Simulation summary

compound & symmetry & system & functional & result \\
\hline
monoclinic CoIrPt$_4$Al$_8$ & C2/m & -2.4% biaxial strain in the (010) plane, other dimensions held & DFT-PBEsol & density of electronic states g(E) within roughly 0.4 eV on either side of the Fermi level 0.185 states/eV per atom; ΔE vs. the undeformed cell 23.38 meV atom⁻¹; average in-plane stress (σ$_{xx}$ + σ$_{yy}$)/2 (tensile > 0) -11.22 GPa \\
tetragonal Ta$_4$Ru$_2$NiAl$_9$ & P4mm & -3% biaxial strain in the (001) plane & r2SCAN+SOC & density of electronic states g(E) within roughly 0.4 eV on either side of the Fermi level 0.586 states/eV per atom; ΔE vs. the undeformed cell 17.09 meV atom⁻¹; average in-plane stress (σ$_{xx}$ + σ$_{yy}$)/2 (tensile > 0) -6.331 GPa \\
tetragonal Ba$_2$NiO$_3$F & P4/nmm & - & hybrid DFT (HSE06) & density of electronic states g(E) within roughly 0.4 eV on either side of the Fermi level 0.198 states/eV per atom; spin polarisation near the Fermi level 59.51 %; Hill shear modulus 39.41 GPa; isotropic Young's modulus in the Voigt–Reuss–Hill (VRH) scheme 102.4 GPa; C11 140.0 GPa; C12 58.55 GPa \\
monoclinic VMo$_2$PtSe$_8$ & P2/m & - & BEEF-vdW & density of electronic states g(E) within roughly 0.4 eV on either side of the Fermi level 0.573 states/eV per atom; spin polarisation near the Fermi level 27.53 %; maximum site-projected spin moment 1.405 μ_B \\
tetragonal iron(III) antimonate & I4$_1$md & no spin & DFT-PBEsol & density of electronic states g(E) within roughly 0.4 eV on either side of the Fermi level 0.600 states/eV per atom; E − E$_{FM}$ (reference started ferromagnetic) 203.8 meV per Fe atom \\
cubic HfNb$_3$Co$_8$Al$_4$ & Pm$\bar{3}$m & - & DFT (r2SCAN) & density of electronic states g(E) within roughly 0.4 eV on either side of the Fermi level 0.305 states/eV per atom; spin polarisation near the Fermi level 91.39 %; maximum site-projected spin moment 1.068 μ_B \\
TiCr6Ge6 & P6/mmm & - & SOGGA & density of electronic states g(E) within roughly 0.4 eV on either side of the Fermi level 0.886 states/eV per atom \\
ZrPt4S7Se3 & P3m1 & +0.8% biaxial strain in the (0001) plane & rev-vdW-DF2 & density of electronic states g(E) within roughly 0.4 eV on either side of the Fermi level 0.161 states/eV per atom; ΔE vs. the undeformed cell 1.461 meV atom⁻¹; average in-plane stress (σ$_{xx}$ + σ$_{yy}$)/2 (tensile > 0) 1.519 GPa \\
monoclinic NiVO$_4$ & C2/m & +1.5% uniaxial strain along [010] & DFT-PBEsol & density of electronic states g(E) within roughly 0.4 eV on either side of the Fermi level 0.373 states/eV per atom; spin polarisation near the Fermi level 21.26 %; maximum site-projected spin moment 0.292 μ_B \\
triclinic C$_{12}$H$_{12}$Br$_4$CuN$_2$ & P$\bar{1}$ & at 4 GPa & HSE06+D3(BJ) & density of electronic states g(E) within roughly 0.4 eV on either side of the Fermi level 0.066 states/eV per atom \\
tetragonal MoWSi$_4$ & P4/nmm & - & TM & density of electronic states g(E) within roughly 0.4 eV on either side of the Fermi level 0.107 states/eV per atom \\
Cu₄PbS₄Se₂Si & #8 & -3.6% (001) biaxial strain & DFT-PBEsol & density of electronic states g(E) within roughly 0.4 eV on either side of the Fermi level 0.325 states/eV per atom; ΔE vs. the undeformed cell 18.66 meV atom⁻¹; average in-plane stress (σ$_{xx}$ + σ$_{yy}$)/2 (tensile > 0) -4.169 GPa \\